## gaseous MoCl3(NCMe), name: (acetonitrile)trichloromolybdenum
ωB97M-V//ωB97X-D3(BJ) results
remark: not checked against measurements
vertical detachment energy of the isomerized anion: 3.23 eV

## gaseous Fe(CO)4(NMe3), name: tetracarbonyl(trimethylamine)iron
r2SCAN-D4//ωB97X-D3(BJ) results
remark: not checked against measurements
anion VDE (anion is a weakly bound complex of fragments): 3.18 eV

## gaseous CoCp(thf), name: (cyclopentadienyl)(tetrahydrofuran)cobalt
r2SCAN-D4//ωB97X-D3(BJ) results
remark: not checked against measurements; the ion is at best metastable
anion VDE (anion is a weakly bound complex of fragments): 1.50 eV